Simulation summary

a 4-layer stack of WSe2 in AbA BcB CaC BcB stacking (sites lettered from the bottom, anions in capitals) was studied in r²SCAN+rVV10 (remark: not checked against measurements), where its contribution of layer 1 from the bottom to the conduction band minimum equals 26 %, its contribution of layer 2 from the bottom to the conduction band minimum equals 39 %, its contribution of layer 3 from the bottom to the conduction band minimum equals 24 % and its contribution of layer 4 from the bottom to the conduction band minimum equals 11 %.

4L WS₂ in the AbA/CaC/AcA/CbC configuration (stacking listed bottom to top, anions in uppercase) was studied in HSE06 on r²SCAN+rVV10 geometries (remark: not checked against measurements), where its contribution of layer 1 from the bottom to the conduction band minimum equals 0.00 %, its contribution of layer 2 from the bottom to the conduction band minimum equals 50 %, its contribution of layer 3 from the bottom to the conduction band minimum equals 50 % and its contribution of layer 4 from the bottom to the conduction band minimum equals 0.00 %.

Within r²SCAN+rVV10, a 4-layer stack of BN in Ab Bc Ab Bc stacking (stacking listed bottom to top, anions in uppercase) (remark: not checked against measurements) is found to have a contribution of layer 1 from the bottom to the conduction band minimum of 8 %, a contribution of layer 2 from the bottom to the conduction band minimum of 49 %, a contribution of layer 3 from the bottom to the conduction band minimum of 30 % and a contribution of layer 4 from the bottom to the conduction band minimum of 12 %.

4L MoS₂ in the AbA/CaC/AcA/CbC configuration (stacking listed bottom to top, anions in uppercase) was studied in r²SCAN+rVV10 (remark: not checked against measurements), where its contribution of layer 1 from the bottom to the conduction band minimum equals 0.00 %, its contribution of layer 2 from the bottom to the conduction band minimum equals 50 %, its contribution of layer 3 from the bottom to the conduction band minimum equals 50 % and its contribution of layer 4 from the bottom to the conduction band minimum equals 0.00 %.

Within rev-vdW-DF2 with spin-orbit coupling, a 4-layer stack of H-MoTe2 in AbA BcB CbC BaB stacking (stacking listed bottom to top, anions in uppercase) (remark: not checked against measurements) is found to have a contribution of layer 1 from the bottom to the conduction band minimum of 20 %, a contribution of layer 2 from the bottom to the conduction band minimum of 38 %, a contribution of layer 3 from the bottom to the conduction band minimum of 34 % and a contribution of layer 4 from the bottom to the conduction band minimum of 9 %.

a 4-layer stack of InSe in AbbA BccB CaaC AbbA stacking (stacking listed bottom to top, anions in uppercase) was studied in r²SCAN+rVV10 (remark: not checked against measurements), where its contribution of layer 1 from the bottom to the conduction band minimum equals 18 %, its contribution of layer 2 from the bottom to the conduction band minimum equals 30 %, its contribution of layer 3 from the bottom to the conduction band minimum equals 31 % and its contribution of layer 4 from the bottom to the conduction band minimum equals 21 %.